DFT results

Al-substituted Pbca Hf₀.₅Zr₀.₅O₂ (antipolar orthorhombic), Al/(all cations) = 6.25%, compensating O vacancy site fraction = 1.56%, epitaxially strained to the (001) plane of the polar phase at -1% biaxial strain, in its own lowest-energy orientation, single Hf₁₅Zr₁₅Al₂O₆₃ SQS
functional: r2SCAN+rVV10
remark: not checked against measurements
shortest cell edge in the pseudocubic setting: 4.969 angstrom
middle pseudocubic lattice parameter: 5.077 angstrom
longest edge of the pseudocubic cell: 5.188 angstrom

gold cluster (n = 3) on a bare TiC(100) substrate, lowest-energy 2D structure, lying flat
functional: r2SCAN+rVV10
minimum Au–Au distance within the cluster: 2.74 angstrom
nearest-neighbour distance to surface C: 2.07 angstrom
Bader charge transfer from the cluster to the support (positive when the cluster loses electrons): -0.46 e
cluster net spin magnetic moment from Hirshfeld analysis: 0.0 μ_B
adhesion energy relative to the free cluster frozen in its supported geometry (positive = bound): 4.97 eV

surface vacancy on fcc Ir(110), unreconstructed surface, larger 160-site supercell
functional: RPBE
remark: not checked against measurements
formation energy E_f, bulk reference: 0.50 eV

gadolinium-doped AlN, hexagonal BN-like polymorph with planarity enforced, 8.33% cation-site doping, εxx = εyy = -3% referred to the wurtzite phase's (0001) plane, one SQS realization, Al₄₄Gd₄N₄₈
functional: HSE06 on r2SCAN+rVV10 geometries
remark: not checked against measurements
energy difference from the wurtzite film, E − E_film(wurtzite): 634.8 meV per formula unit

interstitial C impurity at a Σ17 asymmetric high-angle grain boundary in bcc Mo (61.9°, (1 -5 5)/(-7 -1 1)), site at rank 41 of 64 in descending stability according to a machine-learned interatomic potential, solute atoms per area 0.71 nm⁻²
functional: DFT-r2SCAN
remark: may depend on the cell's size
closest C-Mo approach: 2.00 angstrom
C solute Bader net charge: -1.57 e
carbon solute atomic volume from Voronoi tessellation: 9.4 Å³

hfac ligand transfer from BHOC(CF₃)(CHC(CF₃)(O))* to the Ru(0001) surface to give BH*, hfac: hexafluoroacetylacetonate
functional: harmonic transition-state theory on r2SCAN+rVV10//rev-vdW-DF2
remark: the same calculation in rev-vdW-DF2 missed its lab check on barriers
log10 of the forward rate constant in s⁻¹ at 200 °C: 1.1
log10 of the forward rate constant in s⁻¹ at 300 °C: 3.1
log10 of the forward rate constant in s⁻¹ at 400 °C: 4.5
log10 of the backward rate constant in site⁻¹ s⁻¹ at 300 °C and unit coverages: 7.0

N on O's site in amorphous In-Ga-Zn oxide (In:Ga:Zn = 2:1:1), at an O site originally bonded to Zn at 1.91 Å, Zn at 1.95 Å, In at 2.18 Å, In at 2.28 Å
functional: DD-PBE0
remark: a learned potential made the glass; not checked against measurements, and a related check on crystals missed; a single hole may be bound too weakly; one site in one model
effective correlation energy U: 0.26 eV

short-circuited Mo(110)/Hf₀.₅Zr₀.₅O₂(001)/Mo(110) capacitor with a polar Pca2_1 film, 8 cation planes thick, ordered alloy, bcc Mo strained to fit the film, abrupt single-domain model, polarization counted from cubic fluorite, polarized from bottom to top, with one O vacancy between cation planes 3 and 4 from the bottom, on a site that is fourfold in the bulk, one per 79 Å², neutral cell, planes counted from the interface that the polarization points away from
functional: r2SCAN+rVV10
remark: not checked against measurements
change in band position relative to the Fermi level in cation plane 1 on introducing the defect: 0.01 eV
change in band position relative to the Fermi level in cation plane 2 on introducing the defect: 0.02 eV
change in band position relative to the Fermi level in cation plane 3 on introducing the defect: 0.11 eV
change in band position relative to the Fermi level in cation plane 4 on introducing the defect: 0.12 eV
change in band position relative to the Fermi level in cation plane 5 on introducing the defect: 0.02 eV
change in band position relative to the Fermi level in cation plane 6 on introducing the defect: 0.02 eV

freestanding HfO₂ membrane with (110) faces and 6 cation layers, derived from the tetragonal P42/nmc polymorph, 2 adsorbed HF per face per 26 Å² surface unit cell, indices based on a 3.6 × 3.6 × 5.2 Å unit cell
functional: LDA on r2SCAN+rVV10 geometries
remark: not checked against measurements; it may have no barrier to the lower form; the bare film was held to its symmetry; only metastable
[E(slab + n HF) − E(bare slab) − n E(HF)]/n: -2.853 eV

gas-phase reaction BiCl3 + H2O → BiCl2(OH) + HCl
functional: PBE0-D3(BJ)
absolute value of the TS imaginary frequency: 300 cm^-1
transition-state O-H bond length (bond being broken): 1.367 angstrom
transition-state Bi-Cl bond length (bond being broken): 3.118 angstrom
r‡(Cl···H), forming: 1.431 angstrom
r‡(Bi···O), forming: 2.125 angstrom

gaseous MoCpH2⁻, quintet, anion of: (cyclopentadienyl)dihydridomolybdenum
functional: r2SCAN-D4//ωB97X-D3(BJ)
ΔE(quintet → triplet) excluding zero-point energy: 0.26 eV

β-Si3N4 in P63/m, Si on N's site next to a vacancy of N, on the N site with 3 Si neighbours at a mean 1.73 Å and the N site with 3 Si neighbours at a mean 1.74 Å, net spin 0 μB at charge +2 and 1 μB at charge +1, in a metastable form at charge +1
functional: DFT-HSE06
remark: such values missed their lab check
E(q = +2, Req of q = +1) − E(q = +2, Req of q = +2): 0.94 eV
Huang–Rhys factor in charge state +2, starting from the geometry of charge state +1: 21
effective phonon energy at charge +2, +2/+1 configuration coordinate: 38 meV
E(q = +1, Req of q = +2) − E(q = +1, Req of q = +1): 0.95 eV
Huang–Rhys factor in charge state +1, starting from the geometry of charge state +2: 21
effective phonon energy at charge +1, +2/+1 configuration coordinate: 38 meV

Cl2 adsorbed on α-cristobalite SiO2(101) with 4.9 single silanols per nm², coverage 0.61 per nm², intact
functional: HSE06-D3//r2SCAN+rVV10
remark: the same calculation in r2SCAN+rVV10 missed its lab check
adsorption energy, defined as E(adsorbate/surface) − E(surface) − E(free adsorbate): -0.34 eV

pristine (100) surface of TiN, reaction [C6H5S]* + Ru(EtCp)2 → EtCp* + [C6H5S]Ru(EtCp) (Ru(EtCp)2 = bis(ethylcyclopentadienyl)ruthenium) at a full inhibitor layer of benzenethiol (bound by PhSH → C6H5S* + ½ H2; 2.8 per nm²), less one molecule per cell,, 1.78 nm² slab cell, gas phase at 10 Pa
functional: transition-state theory on optB88-vdW//r2SCAN+rVV10
remark: not checked against measurements; a lower path may exist; from a constrained structure, not a true saddle; its electronic state is in doubt; with estimated vibrations
Arrhenius activation energy of the surface reaction starting from the adsorbed state at 250 °C: 2.86 eV
log10 of the forward rate constant from the adsorbed state (s⁻¹) at 250 °C: -14.1

gas-phase DEA reaction BH(OH) + e⁻ → B(OH) + H⁻
functional: ωB97M-V//ωB97X-D3(BJ)
remark: not checked against measurements
thermochemical threshold at 0 K: 1.46 eV

Ga_Cu defect 3.7 Å below the Cu(110) surface
functional: BEEF-vdW on rescaled rev-vdW-DF2 geometries
remark: the same calculation in rev-vdW-DF2 missed its lab check on pure metals
reaction energy of Ga-for-Cu substitution by GaH₃ gas, with 3/2 H₂(g) and solid Cu as by-products: -1.68 eV